| crystal | symmetry | method | heat of formation [eV atom⁻¹] |
|---|---|---|---|
| tetragonal BaPtSbF | P4/nmm, no. 129 | DFT-r2SCAN | -2.06 |
| CuBeS2 | I-42d | r²SCAN+rVV10 | -0.68 |
| hexagonal potassium lead phosphide (KPbP) | P6$_3$mc, no. 186 | r²SCAN+rVV10 | -0.40 |
| orthorhombic tantalum iron phosphide (TaFeP) | Pnma, no. 62 | DFT-PBE | -0.86 |
| RhPd3 | Pm-3m | DFT-PBE | 0.07 |
| monoclinic potassium telluride (K$_6$Te$_5$) | C2/m, no. 12 | DFT-PBE | -0.86 |
| tetragonal iron arsenide (Fe$_5$As$_4$) | P4mm, no. 99 | DFT-r2SCAN | 0.03 |
| monoclinic rubidium lutetium hafnium oxide (RbLuHfO$_4$) | P2/m, no. 10 | HSEsol | -3.19 |
| triclinic Fe$_2$O(PO$_4$) | P$\bar{1}$, no. 2 | r²SCAN+U | -2.06 |
| orthorhombic indium sulfide bromide | Pmmn, no. 59 | r²SCAN+rVV10 | -0.87 |
| orthorhombic chromium vanadate | Cmcm, no. 63 | DFT-PBE | -2.20 |
| tetragonal lithium nickel cobalt fluoride (LiNiCoF$_6$) | P4$_2$nm, no. 102 | r²SCAN+U | -2.45 |